Crystal; Symmetry; Method; Result
PtAu5; Cmmm; r2SCAN+SOC; D(E) averaged from about 0.2 eV below to about 0.2 eV above EF 0.313 states/eV per atom
U2SbN2; P-3m1; r²SCAN; "D(E) averaged from about 0.2 eV below to about 0.2 eV above EF 0.743 states/eV per atom; spin polarization near EF 75.98 %; largest atomic spin magnetic moment 1.401 μB"